Calculated properties

| Crystal | Space group | System | Theory | Remark | net spin within the atom's Voronoi cell [electrons] |
|---|---|---|---|---|---|
| o-hafnium(IV) oxide | Pca2₁, #29 | vacancy–Ti complex (VO–TiHf), charge -2, spin 1, on the O site with 4 Hf at a mean 2.18 Å, about C1 symmetry, nucleus: Hf with 7 O at 2.05 to 2.23 Å, 3.5 Å from the atom with the most spin | DD-PBE0 on HSE06 geometries | the electron may be partly the host's own | 0.004 |